Computed values

Formula	Symmetry	Functional	Share of polar phonons in the pure crystal's scattering of electrons at 600 K [%]	Ratio of the best axis's peak power factor with electrons at 600 K by AMSET to the worst axis's at that doping	Peak power factor with electrons at 600 K by AMSET along the best axis [μW/(cm K²)]	Conductivity with 10¹⁹ electrons per cm³ at 600 K by AMSET [S/cm]	Mobility with 10¹⁹ electrons per cm³ at 600 K by AMSET [cm²/(V s)]
AgMg2GaSe4	No. 121	AMSET without the carriers' screening of phonons (r2SCAN's bands fitted to HSE06's, with spin-orbit coupling)	96	1.1	4.0	116	72